Calculated properties

According to r2SCAN meta-GGA, Co₂Fe₂Ge in R-3m has a shear modulus of 88.8 GPa, a Young's modulus of 229 GPa, a Poisson ratio of 0.29, a density of 8.63 g/cm³, a hydrostatic bulk modulus of 184 GPa and a universal anisotropy index of 1.3. According to r2SCAN meta-GGA, InZr₆Mg in Pm-3 has an elastic constant (C11) of 180 GPa, an elastic constant (C12) of 48.2 GPa and an elastic constant (C44) of 41.0 GPa. According to r²SCAN+rVV10, SrLa2SnO in P4/mmm has a field gradient Vzz (Sr) of -4.21 ×10²¹ V/m², a field gradient's asymmetry (Sr) of 0.00, a quadrupole coupling size (Sr) of 31.0 MHz, a highest NQR line (Sr) of 5.17 MHz, a field gradient Vzz (La) of -13.5 ×10²¹ V/m² and a field gradient's asymmetry (La) of 0.31. At the r²SCAN+U level, Mg₂TiO₅B in Pbam shows a formation energy of -3.1 eV/atom. At the r²SCAN+rVV10 level, CrCoRb₂Se₄ in Fddd shows an electrons per atom (filled shells, Rb 4p) of 6.0, a band centre from the valence band top (filled shells, Rb 4p) of -11.31 eV, an electrons per atom (filled shells, Co 3d) of 7.5, a band centre from the valence band top (filled shells, Co 3d) of -3.11 eV, an electrons per atom (filled shells, Cr 3d) of 5.0 and a band centre from the valence band top (filled shells, Cr 3d) of -2.64 eV. At the r2SCAN meta-GGA level, NbAuSe₂ in P6₃/mmc shows a reflectance (450 nm) of 37 %, a reflectance (550 nm) of 33 %, a reflectance (633 nm) of 36 % and a reflectance (650 nm) of 37 %. According to r2SCAN meta-GGA, Gd₂Ge₂O₇ (gadolinium pyrogermanate) in P-1 has an effective density of valence states at 300 K of 2.9e+20 per cm³, a distance to the next valence band of its spin of 0.05 eV and a distance to the valence top of the other spin of 0.04 eV. According to r²SCAN+rVV10, MoTa₄Se₁₀ in Cm has a bulk modulus of 48 GPa. According to HSE06 hybrid DFT, InCmCl6 in C2 has a calculated band gap of 4.6 eV. According to r2SCAN meta-GGA, Mo₂SrSi₂C in P4/mmm has a states at the Fermi level per eV per atom of its element (Sr 4d) of 0.14, a states at the Fermi level per eV per atom of its element (Mo 4d) of 0.85, a states at the Fermi level per eV per atom of its element (Si 3p) of 0.19 and a states at the Fermi level per eV per atom of its element (C 2p) of 0.11. According to r2SCAN meta-GGA, V₄MnS₈ in C2/m has an electron density of states mass of 10 m_e, an effective density of conduction states at 300 K of 8.1e+20 per cm³, a distance to the next conduction band of its spin of 0.07 eV, a hole mass of 6.2 m_e, a hole density of states mass of 6.6 m_e and an effective density of valence states at 300 K of 4.2e+20 per cm³. At the r2SCAN meta-GGA level, ScPtCa₂O₆ in P2₁/c shows a resistivity times mean free path along worst axis of 55.6 ×10⁻¹⁶ Ω m² and a spin polarisation of current of -99 %.